crystal; case; functional; remark; total EI cross section (200 eV) [Å²]; total EI cross section (500 eV) [Å²]; total EI cross section (1000 eV) [Å²]
gaseous ZrF4(NCMe); name: (acetonitrile)tetrafluorozirconium; binary-encounter-Bethe (BEB) theory on G0W0 levels//ωB97X-D3(BJ); not checked against measurements; 12.9; 8.25; 5.19
gaseous Si(CF3)Cl3; name: trichloro(trifluoromethyl)silane; binary-encounter-Bethe (BEB) theory on G0W0 levels//ωB97X-D3(BJ); not checked against measurements; 13.5; 8.23; 5.07
gaseous GeCl2(OH)2; name: dichlorodihydroxygermane; binary-encounter-Bethe (BEB) theory on G0W0 levels//ωB97X-D3(BJ); not checked against measurements; 10.3; 6.08; 3.70